DFT results

r2SCAN predicts that Ni2PdSn [P4/mmm] (remark: doubtful: the cell and its end members may not have kept one structure) has an E_mix (ref. Pd₃Sn and Ni₃Sn, both Pm3̄m) of 42.20 meV atom⁻¹.